Calculations on the 17 non-hydroxyl O atoms (those within 4 Å of the defect) at an O vacancy holding two H (charge +2; as one H on metal and a hydroxyl; the missing O was bonded to 1 In and 2 Zn; nearest metals Zn at 1.7 Å, In at 2.1 Å, Zn at 2.5 Å, In at 3.4 Å and In at 3.5 Å) in a-InZnO (In:Zn = 2:1) with r²SCAN (remark: not checked against measurements; a learned potential made the glass; without the cell's charged background, about 0.2 eV higher per unit of positive charge) yield an average initial-state O 1s core-level binding energy shift relative to the same atoms in the defect-free structure of 0.15 eV.

Calculations on the 11 non-hydroxyl O atoms (those within 4 Å of the defect) at interstitial H (charge +1; as a hydroxyl; nearest metals Ga at 2.4 Å, Ga at 2.5 Å, Ga at 2.6 Å, Zn at 2.9 Å and Zn at 3.1 Å) in a-GaZnO (Ga:Zn = 1:1) with r²SCAN (remark: not checked against measurements; a learned potential made the glass; includes a lasting rearrangement of the glass; without the cell's charged background, about 0.2 eV higher per unit of positive charge) yield an average initial-state O 1s core-level binding energy shift relative to the same atoms in the defect-free structure of -0.03 eV.

Calculations on the 13 O atoms (those within 4 Å of the defect) at an O vacancy (charge 0; the missing O was bonded to 5 Zn; nearest metals Zn at 1.7 Å, Zn at 1.8 Å, Zn at 2.0 Å, Zn at 2.1 Å and Zn at 2.5 Å) in a-InZnO (In:Zn = 1:2) with r²SCAN (remark: not checked against measurements; a learned potential made the glass; it may ionize in a larger cell) yield an average initial-state O 1s core-level binding energy shift relative to the same atoms in the defect-free structure of -0.05 eV.

Calculations on the 12 O atoms (those within 4 Å of the defect) at interstitial H (charge -1; as H on metal; nearest metals Zn at 1.5 Å, Zn at 1.8 Å, Zn at 1.9 Å, Zn at 2.9 Å and Zn at 3.4 Å) in amorphous oxide with a metal composition of In:Ga:Zn = 2:1:3 with r²SCAN (remark: not checked against measurements; a learned potential made the glass; usually not the lowest form at this charge; includes a lasting rearrangement of the glass; without the cell's charged background, about 0.2 eV higher per unit of positive charge) yield an average initial-state O 1s core-level binding energy shift relative to the same atoms in the defect-free structure of -0.09 eV.

With r²SCAN, we obtain for the 12 O atoms (those within 4 Å of the defect) at an O vacancy (charge +2; the missing O was bonded to 3 Ga; nearest metals Ga at 2.2 Å, Ga at 2.6 Å, Ga at 2.9 Å, Ga at 3.1 Å and Ga at 3.1 Å) in a-InGaO (In:Ga = 1:5) (remark: not checked against measurements; a learned potential made the glass; without the cell's charged background, about 0.2 eV higher per unit of positive charge) an average initial-state O 1s core-level binding energy shift relative to the same atoms in the defect-free structure of 0.32 eV.

Calculations on the 11 non-hydroxyl O atoms (those within 4 Å of the defect) at interstitial H (charge +1; as a hydroxyl; nearest metals Ga at 2.4 Å, Zn at 2.5 Å, Ga at 2.8 Å, Zn at 2.9 Å and Ga at 3.1 Å) in amorphous oxide with a metal composition of In:Ga:Zn = 3:2:1 with r²SCAN (remark: not checked against measurements; a learned potential made the glass; without the cell's charged background, about 0.2 eV higher per unit of positive charge) yield an average initial-state O 1s core-level binding energy shift relative to the same atoms in the defect-free structure of 0.06 eV.

With r²SCAN, we obtain for the 19 non-hydroxyl O atoms (those within 4 Å of the defect) at an O vacancy holding two H (charge +2; as one H on metal and a hydroxyl; the missing O was bonded to 4 In; nearest metals In at 2.1 Å, In at 2.1 Å, In at 2.4 Å, In at 2.6 Å and In at 3.5 Å) in a-In2O3 (remark: not checked against measurements; a learned potential made the glass; without the cell's charged background, about 0.2 eV higher per unit of positive charge) an average initial-state O 1s core-level binding energy shift relative to the same atoms in the defect-free structure of 0.19 eV.

With r²SCAN, we obtain for the 12 non-hydroxyl O atoms (those within 4 Å of the defect) at interstitial H (charge -1; as a hydroxyl; nearest metals Ga at 2.4 Å, In at 2.7 Å, Ga at 2.8 Å, Ga at 3.1 Å and Ga at 3.2 Å) in a-InGaO (In:Ga = 1:2) (remark: not checked against measurements; a learned potential made the glass; metals trap two of the electrons, and in HSE06 such forms are almost never as stable as charge +1; includes a lasting rearrangement of the glass; without the cell's charged background, about 0.2 eV higher per unit of positive charge) an average initial-state O 1s core-level binding energy shift relative to the same atoms in the defect-free structure of 0.17 eV.

Calculations on the 15 O atoms (those within 4 Å of the defect) at an O vacancy holding one H (charge -1; as H on metal; the missing O was bonded to 4 In; nearest metals In at 2.1 Å, In at 2.2 Å, In at 2.3 Å, In at 2.4 Å and Ga at 2.7 Å) in amorphous In-Ga oxide (In:Ga = 2:1) with r²SCAN (remark: not checked against measurements; a learned potential made the glass; it may ionize in a larger cell; metals trap two of the electrons, and in HSE06 such forms are almost never as stable as charge +1; without the cell's charged background, about 0.2 eV higher per unit of positive charge) yield an average initial-state O 1s core-level binding energy shift relative to the same atoms in the defect-free structure of 0.03 eV.

With r²SCAN, we obtain for the 12 non-hydroxyl O atoms (those within 4 Å of the defect) at interstitial H (charge +1; as a hydroxyl; nearest metals Ga at 2.4 Å, In at 2.8 Å, Ga at 2.8 Å, Ga at 3.0 Å and In at 3.1 Å) in amorphous oxide with a metal composition of In:Ga:Zn = 1:4:1 (remark: not checked against measurements; a learned potential made the glass; without the cell's charged background, about 0.2 eV higher per unit of positive charge) an average initial-state O 1s core-level binding energy shift relative to the same atoms in the defect-free structure of 0.15 eV.

With r²SCAN, we obtain for the 19 O atoms (those within 4 Å of the defect) at an O vacancy with one H 4.2 Å away (charge -1; as H on metal; the missing O was bonded to 1 In and 3 Zn; the metals nearest to the vacant site are Ga at 1.5 Å, In at 1.8 Å, Zn at 2.5 Å, Zn at 2.6 Å and Zn at 3.3 Å) in amorphous oxide with a metal composition of In:Ga:Zn = 1:1:4 (remark: not checked against measurements; a learned potential made the glass; metals trap two of the electrons, and in HSE06 such forms are almost never as stable as charge +1; without the cell's charged background, about 0.2 eV higher per unit of positive charge) an average initial-state O 1s core-level binding energy shift relative to the same atoms in the defect-free structure of -0.12 eV.

With r²SCAN, we obtain for the 12 O atoms (those within 4 Å of the defect) at an O vacancy (charge 0; the missing O was bonded to 1 In and 2 Ga; nearest metals Ga at 1.7 Å, Ga at 1.8 Å, In at 2.6 Å, In at 3.2 Å and Zn at 3.5 Å) in amorphous oxide with a metal composition of In:Ga:Zn = 2:3:1 (remark: not checked against measurements; a learned potential made the glass) an average initial-state O 1s core-level binding energy shift relative to the same atoms in the defect-free structure of -0.03 eV.

Calculations on the 12 O atoms (those within 4 Å of the defect) at an O vacancy (charge 0; the missing O was bonded to 3 Ga; nearest metals Ga at 1.4 Å, Ga at 1.6 Å, Ga at 2.0 Å, Zn at 3.4 Å and Ga at 3.5 Å) in amorphous Ga-Zn oxide (Ga:Zn = 2:1) with r²SCAN (remark: not checked against measurements; a learned potential made the glass) yield an average initial-state O 1s core-level binding energy shift relative to the same atoms in the defect-free structure of -0.03 eV.

With r²SCAN, we obtain for the 11 O atoms (those within 4 Å of the defect) at an O vacancy holding one H (charge -1; as H on metal; the missing O was bonded to 1 In, 1 Ga and 1 Zn; nearest metals Ga at 1.7 Å, In at 2.2 Å, Zn at 2.4 Å, Zn at 3.1 Å and Zn at 3.2 Å) in amorphous oxide with a metal composition of In:Ga:Zn = 1:1:2 (remark: not checked against measurements; a learned potential made the glass; it may ionize in a larger cell; metals trap two of the electrons, and in HSE06 such forms are almost never as stable as charge +1; without the cell's charged background, about 0.2 eV higher per unit of positive charge) an average initial-state O 1s core-level binding energy shift relative to the same atoms in the defect-free structure of -0.07 eV.